DFT results

compound, system, method, remark, result
reaction AlCl3* → AlCl2* + Cl* on Al/Co-terminated CoAl(110) precovered with 6.6 Cl per nm², in-plane cell area 0.91 nm², harmonic transition-state theory on RPBE//rev-vdW-DF2, "the saddle has no imaginary mode on a rigid slab; the layer rearranges into a higher form than its reference, and a lower one may exist; any barrier to entering the layer is left out; may be too fast, as any rise to the separated fragments isn't counted", "log10(reaction probability per collision from the gas) at 300 °C, site blocking by the layer ignored -16.4"
"Ge(100)-(2×1), with one Br on each dimer atom", "etch step (*Ge)2(*GeBr)GeBr + H2O(g) → (*Ge)2GeBr(OH) + *GeHBr (H2O breaking the Ge-Ge dimer bond), 1.28 nm² cell", HSE06-D3(BJ)//r²SCAN+rVV10 with a ωB97M-V cluster correction, r2SCAN+rVV10 missed its lab check on barriers, activation barrier relative to the adsorbed reactants 1.88 eV; TS energy relative to isolated reactants 1.42 eV; reverse barrier height 0.43 eV; overall activation barrier ΔE‡ (largest uphill difference between any state and a subsequent one) 1.88 eV